Simulation summary

* MnP-type RhSb: phonons alone in PBEsol, at 300 K electron mean free path at room temperature 8.5 nm